{"formula": "CoSO", "sg": "P3m1", "case": "free-standing 2D crystal, thickness 1 layer", "xc": "PBE+D3(BJ)", "electronic density of states near the Fermi level (within about 0.2 eV) [states/eV per atom]": 0.741, "spin polarisation of the electronic states near the Fermi level [%]": -64.87, "largest single-site spin moment (m_max) [μ_B]": 0.620}